Simulation summary

compound, symmetry, system, experimental value, functional, remark, result
CaHF, "F-43m, cubic", -, -, DFT-LDA, without LO-TO splitting, highest phonon wavenumber at q = 0 (without LO–TO splitting) 944 cm-1
α-NaFeO2-type NaInO2, R-3m, -, band gap = 3.9 eV (powder), DFT (PBE), -, calculated minimum direct energy gap 1.972 eV
WZrN2, "P-3m1, trigonal", -, -, DFT (PBE), -, E_f -0.77 eV atom⁻¹
Al3N2As, P3m1, -, -, DFT-LDA, -, E_f -1.05 eV atom⁻¹
CdHgZn2Te4, I-4, +2.25% uniaxial strain along [110], -, Stillinger-Weber (force field), -, mean atomic volume 31.2 Å3/atom
MnS, -, freestanding sheet, -, DFT (PBEsol), -, work function Φ 4.88 eV
VNa3Ge2O7, "P6_3/mmc, hexagonal", -, -, PBE+U, -, mean atomic volume 15.1 Å3/atom
HAuO2, Pmn21, -, -, r2SCAN meta-GGA, doubtful: the cell's symmetry or starting geometry may have kept it from a lower structure, mass per unit volume 9.493 g cm⁻³; mean nearest-neighbour (NN) spacing 1.415 Å; unit cell dimension a 3.588 Å; b lattice parameter 4.386 Å; c lattice constant 5.113 Å; average nearest-neighbor distance at the 6-coordinate Au site 2.203 Å
ordered Ga0.5Al0.5N, "P3m1, trigonal", "P3m1 configuration, 25% heteroatomic pairs", -, GLLB-SC, -, calculated bandgap 4.17 eV
Zn2HgMgS4, "P3m1, trigonal", -, -, PET-OMat-S (machine-learned potential), -, isotropic shear modulus μ (Hill approximation) 23.74 GPa; Young's modulus (Voigt–Reuss–Hill average) 62.77 GPa; stiffness matrix element C11 88.96 GPa; stiffness matrix element C12 44.55 GPa; stiffness matrix element C13 38.05 GPa; stiffness matrix element C33 111.2 GPa
GaAuMn2, "P4/mmm, tetragonal", -, -, DFT (PBE), -, unit cell dimension a 3.296 Å; c lattice constant 5.649 Å; mass per unit volume 10.19 g cm⁻³; mean nearest-neighbour (NN) spacing 2.712 Å
Zr5SiN8, R-3m, -, -, PET-OMat-S (machine-learned potential), -, stiffness matrix element C44 59.36 GPa; Poisson's ratio νH in the Hill approximation 0.325; vL (polycrystal) 7.332 km/s; polycrystalline shear wave velocity 3.732 km/s; Debye temperature from elastic wave velocities 531.5 K